DFT results

When a neutral P vacancy (next to 2 Al and 2 Ga) in Ga4Al2P3Sb3 (P-4m2) (24-atom cell, from the pure elements) is calculated with PET-MAD-S 1.6 (machine-learned potential), the defect formation energy is 3.2 eV.
We ran GGA-PBEsol on rhombohedral Bi5SbNi6 (R32, #155) and found that its density of states within about 0.4 eV of the Fermi level is 0.613 states/eV per atom and its energy of mixing from BiNi and SbNi in the P63/mmc structure is 2.828 meV/atom.
When orthorhombic titanium digermanide (TiGe2) (Immm, #71) is calculated with GGA-PBE, the density of states within about 0.2 eV of the Fermi level is 0.550 states/eV per atom and the mean Fermi velocity is 5.605 10⁵ m/s.
We ran SevenNet-l3i5 (machine-learned potential) on a neutral In vacancy (next to 6 As) in In5GaAs6 (Amm2) (24-atom cell, from the pure elements) (remark: doubtful) and found that its defect formation energy is 0.8 eV.